First-principles data

According to r2SCAN, TaWReC2N (Amm2) has a bulk elastic modulus of 397 GPa.